Compound, Symmetry, Case, Functional, Remark, CBM effective mass [mₑ]
Ba3W2O9, R-3c, applied [1-100]–[0001] shear of +2.25%, LDA, doubtful, 2.42
B1 CsF, -, -, r2SCAN+rVV10, -, 0.59
NaLiS2, P6_3/mmc, -, PBEsol, -, 0.82
Pb2HfTiO6, P4/mmm, at 9 GPa, PBEsol, doubtful, 0.71
GeBiSbTe4, R3m, under biaxial strain of -1.5% in the (0001) plane, rev-vdW-DF2, doubtful: the gap is so narrow that the bands may be inverted, 0.12
La2ScAlO6, P4/mmm, -, PBE, -, 0.64
TaNbO5, P2/m, "(010) in-plane biaxial strain of -1.5%, no out-of-plane cell relaxation", PBEsol, doubtful, 0.61
Sc2AgCuCl8, P-4, "(110) in-plane biaxial strain of +4.5%, no out-of-plane cell relaxation", PBE, -, 1.21